Calculated properties

At the B3LYP-D4/C-PCM level, the second transition state in the aqueous cleavage of the Si-O bond of SiH(OSiH3)2-OSiH3 (a cluster model of hydrogen silsesquioxane) by HF2⁻ (3 further explicit waters, etchant at 1 mol/L, associative path; at this point: 2 H transfers) shows a Si–O distance to the leaving group of 1.671 Å and an imaginary frequency magnitude of 484 cm^-1.
According to RPBE//rev-vdW-DF2, SiH2CH3* dissociation to SiHCH3* and H* on Mo/Si-terminated t-MoSi2(110) (remark: not checked against measurements) has a ΔE of reaction with adsorbates at infinite separation of -0.26 eV.
According to DFT-r2SCAN, an In atom (bonded to 6 O; to 5 O without the defect; 2.70 Å from the defect) at interstitial H (charge -1; as a hydroxyl; nearest metals Ga at 2.6 Å, In at 2.7 Å, In at 2.7 Å, Zn at 2.8 Å and Zn at 2.8 Å) in amorphous In-Ga-Zn oxide (In:Ga:Zn = 3:1:2) (remark: such values missed their lab check, which had only other elements; a learned potential made the glass; metals trap two of the electrons, and in HSE06 such forms are almost never as stable as charge +1; includes a lasting rearrangement of the glass) has a ¹¹⁵In NQCC (C_Q) of -159 MHz and an electric-field-gradient (EFG) asymmetry η of 0.73.
According to DFT-HSE06, the S–Zr complex (S(O)–Zr(Si)) in α-quartz silica [P3221] (charge -1, spin 1/2, about C1 symmetry, nucleus: O with 2 Si at 1.62 Å, 3.3 Å from the atom with the most spin) has an isotropic ¹⁷O hyperfine constant A_iso of -10.3 MHz, an anisotropic ¹⁷O hyperfine coupling constant b (A∥ = a + 2b) of -0.63 MHz, a ¹⁷O nuclear quadrupole coupling e²Qq/h of -5.31 MHz, an EFG asymmetry (Vxx − Vyy)/Vzz of 0.27, a N↑ − N↓ in the atom's Voronoi cell of 0.014 electrons and a Ns↑ − Ns↓ in the atom's PAW sphere of 0.001 electrons.
At the r2SCAN-D4/SMD//B3LYP-D4 level, the reaction of HF with Ge(SiH3)(OH)F–SiH3 (model compound for SiGe) that cleaves the Ge–Si linkage in aqueous solution (3 extra explicit H2O, [etchant] = 1 M, associative alternative to the lowest pathway found) (remark: this method missed its lab check; ωB97M-V's barriers for Ge and SiGe are far above those from measured etch rates) shows a Δ‡G at 25 °C (greatest increase from the reactants or any preceding local minimum) of 151.8 kJ mol⁻¹.
According to rev-vdW-DF2, N2H4 adsorbed on bare Al(111) (coverage 0.91 per nm², intact) has a shortest interfacial N-Al bond, adsorbate N to substrate Al of 2.10 Å.
According to LAK ΔSCF on r2SCAN geometries, a Hf atom (bonded to 6 O at 2.01 to 2.31 Å and 1 F at 2.08 Å; bonded to the added F; 2.7 Å into the orthorhombic Hf0.5Zr0.5O2 from the electrode's outer plane that the polarization points towards) at F on O's site (3.8 Å into the orthorhombic Hf0.5Zr0.5O2 from the electrode's outer plane that the polarization points towards) in a stack of TiN(111)/o-Hf0.5Zr0.5O2/TiN(111) heterostructure with extra O at an areal density of 5.6 nm⁻² (remark: atoms' shifts narrowly missed their lab check; one small model of the interface; the oxide has a head-to-head domain wall; without the defect, a final state screened by an electron from the metal, up to 1 eV under the poorly screened one; a final state screened by an electron from the metal, up to 1 eV under the poorly screened one; the frozen core made Hf's shifts 21% too large in test molecules) has a Hf 4f BE shift vs. the same atom without the defect of -0.09 eV.
According to HISS, an O vacancy near the interface of SiO2 on Si-strained Si0.75Ge0.25(110) (2.6 Å deep in amorphous SiO2 from interface 2, site coordinated to 2 Si, EF = 0 measured from the Si0.75Ge0.25 VBM, molecular O2 reference) (remark: one site in one model; the carrier is trapped on other atoms nearby; its rebonding leaves an atom further out short of a bond; not checked against measurements) has a defect formation energy E_f for q = +1 of 6.50 eV.
At the B3LYP-D4/C-PCM level, the first transition state in the aqueous cleavage of the Hf-N bond of HfF3-NHHf(OH)3 (a cluster model of the oxidised surface of a nitride of Hf) by HF with H3O⁺ (3 further explicit waters, etchant at 1 mol/L, its parts already together, a path on which the metal first binds the new group; at this point: Hf-F forms) shows a Hf–N distance to the leaving group of 2.268 Å, an imaginary frequency magnitude of 126 cm^-1, a forming Hf–F bond distance of 2.998 Å and an angle θ between the incipient bond and the bond to the leaving group (LG) of 66 °.
According to HSE06 band edges on the r2SCAN+rVV10 line-up, a short-circuited RuAl(110)/Hf0.5Zr0.5O2(001)/RuAl(110) capacitor with a ferroelectric Pca2_1 film (8 cation planes, ordered alloy, strained CsCl-type RuAl (film lattice), abrupt monodomain, P vs cubic fluorite, +1/2 N per outermost cation at the top interface, P toward the top interface) (remark: this method missed its lab check) has an electron Schottky barrier height with polarization pointing away from the interface of 2.04 eV, an electron barrier Φe at the interface with positive bound polarization charge of 1.81 eV, a Φp (P pointing away from the interface) of 3.74 eV and an EF − EV at the interface that the polarisation points towards of 3.97 eV.
According to rev-vdW-DF2//r2SCAN+rVV10, the reaction N-H* + TaCl5 → N-TaCl4* + HCl (first ligand exchange) on β-Si3N4(0001) surface with 6.0 NH2/nm² and 6.0 NH/nm² (1.50 nm² surface cell) (remark: not checked against measurements; other bonds change too) has an energy of the separated products relative to the separated reactants of -0.84 eV.
At the r2SCAN-D4//ωB97X-D3(BJ) level, the gas-phase ligand exchange Al(CH3)2Cl + SiH2I2 → Al(CH3)2I + SiH2ClI (remark: not checked against measurements) shows an enthalpy of activation at 298 K (singlet pathway, from separated reactants) of 38.1 kJ mol⁻¹.
At the DFT-HSE06 level, a C dangling bond (backed by three Si, a C adatom over a second-layer C) with P in place of the C near the interface of SiO2 on the polar faces of 4H-SiC (0.4 Å into a-SiO2 from interface 1 (a-SiO2 on Si-face (0001) 4H-SiC)) (remark: one site in one model; this method missed its lab check) shows a Fermi contact term of the P-31 hyperfine interaction on the highest-spin-density atom, charge state +1 of 138.4 MHz.
At the DFT-r2SCAN level, an unsupported 0.97-nm-thick nanosheet with (010) faces, made of hafnium disilicide [Cmcm] (atomic layers: 6, termination: Si on Hf (both faces), unrelaxed first interlayer spacing: 2.10 Å, temperature: 300 K, current direction: [100]) (remark: not checked against measurements) shows a ballistic conductance per width G/W at -0.2 eV relative to the Fermi level of 11.2 G₀/nm, a ballistic conductance per width G/W at -0.1 eV relative to the Fermi level of 11.5 G₀/nm, a ballistic conductance per width G/W at +0.1 eV relative to the Fermi level of 10.4 G₀/nm and a ballistic conductance per width G/W at +0.2 eV relative to the Fermi level of 9.28 G₀/nm.
According to DD-RSH-CAM, a Re-for-Ga substitution in corundum-type gallium oxide (remark: a further charge may be stable) has a maximum stable charge state, q_max of 4 e and a minimum stable charge state of 0.00 e.
At the optB88-vdW//rev-vdW-DF2 level, atomic H adsorbed on Co/Si-terminated CoSi(100) precovered with 4.3 PF3 per nm² (1.17 nm² cell) (remark: the same calculation in rev-vdW-DF2 missed its lab check on clean surfaces) shows a formation energy w.r.t. H2 gas of -0.22 eV and a shift in adsorption energy vs. the clean surface (positive if weaker) of -0.03 eV.
According to DFT-PBEsol, Si/Ce co-doped tetragonal HfO2 (P42/nmc) with 6.25% Si and 6.25% Ce on the cation sites (zero pressure, one Hf28Si2Ce2O64 SQS) (remark: the same calculation in r2SCAN+rVV10 missed its lab check; the tetragonal cell is distorted, and is tetragonal only on average) has an energy referenced to the polar Pca21 structure of -48.9 meV per formula unit.
At the DFT-HSE06 level, missing O atom with H added, near the boundary of amorphous SiO2 on amorphous InGaZnO4 (a-SiO2 side of interface 2, d = 0.1 Å) (remark: one site in one model) shows a total spin moment in charge state -3 of 0.00 μB, a nearest-neighbour distance of the H atom (H–Si), q = -3 of 1.468 Å and an IAO charge on the hydrogen atom (q = -3) of -0.20 e.
At the B3LYP-D4/C-PCM level, the first transition state in the aqueous oxidation of the Si-H bond of Si(SiH3)F2-H (a cluster model of silicon) by peracetic acid with HF (3 further explicit waters, etchant at 1 mol/L, its parts already together, multistep oxidation; at this point: Si-O forms and 3 H transfers) shows a Si–H distance to the leaving group of 1.476 Å, an imaginary frequency magnitude of 437 cm^-1, a forming Si–O bond distance of 2.051 Å and an angle θ between the incipient bond and the bond to the leaving group (LG) of 78 °.
According to RPBE//rev-vdW-DF2, the reaction CH3OH* → CH2OH* + H* on Ru(0001) precovered with 1.3 hfac per nm² (1.59 nm² cell, hfac: hexafluoroacetylacetonate) has a barrier height from the adsorbed reactant to the transition state of 0.99 eV and a reverse activation barrier from the separately adsorbed products of 0.92 eV.
According to DFT-r2SCAN, a Ga atom (bonded to 4 O at 1.82 to 1.86 Å) in amorphous In-Ga-O with In:Ga = 1:2 (defect-free, melt-quenched sample 5) (remark: such values missed their lab check; a learned potential made the glass) has a ⁷¹Ga quadrupolar coupling constant C_Q of -15.2 MHz and an electric-field-gradient (EFG) asymmetry η of 0.82.
At the r2SCAN+rVV10 level, a wurtzite Zn0.67Mg0.33O(0001) capacitor with Zr-terminated ZrB2(0001) electrodes under short-circuit boundary conditions (8 cation planes thick, ordered alloy with zigzag chains of the rarer cation, AlB2-type ZrB2 strained to fit the film, single domain, planes counted from the interface that the polarization points away from) (remark: not checked against measurements; an interface reacted) shows an out-of-plane polar cation–anion displacement in cation layer 7 of 0.69 Å and an out-of-plane polar cation–anion displacement in cation layer 8 of -1.96 Å.
According to r2SCAN molecular dynamics, the recoil ejection of H3O from the surface of a-HfO2, initially bare, after adding HBr at 10.0 nm⁻² (6.074 eV recoil of H3O as a whole along the outward surface normal, no covalent bonds to the surface, O 1.36 Å below the highest atom, 1.19 nm² cell, 0 K, single trajectory) (remark: a learned potential made the glass) has a local moment μ(H3O) (within atomic spheres, t = 6.65 fs) of 0.00 μB, a local moment μ(H3O) (within atomic spheres, t = 13.52 fs) of 0.00 μB, a local moment μ(H3O) (within atomic spheres, t = 20.25 fs) of 0.00 μB, a local moment μ(H3O) (within atomic spheres, t = 26.98 fs) of 0.00 μB, a local moment μ(H3O) (within atomic spheres, t = 34.29 fs) of 0.00 μB and a local moment μ(H3O) (within atomic spheres, t = 41.39 fs) of 0.00 μB.
At the DFT-r2SCAN level, an O atom (bonded to 3 In and 1 Ga; 3.00 Å from the defect) at an O vacancy holding one H (charge +1; as H on metal; the missing O was bonded to 4 In; nearest metals In at 2.2 Å, In at 2.4 Å, In at 2.6 Å, In at 2.7 Å and Ga at 2.9 Å) in amorphous In-Ga-O with In:Ga = 3:1 (remark: not checked against measurements; a learned potential made the glass; without the cell's charged background, about 0.2 eV higher per unit of positive charge; with the core hole its sign may differ) shows an O 1s XPS binding energy shift (initial-state approximation) referenced to the mean of all O sites in the defect-free film of 0.05 eV and an initial-state oxygen 1s core-electron binding energy minus that of the same atom without the defect of 0.26 eV.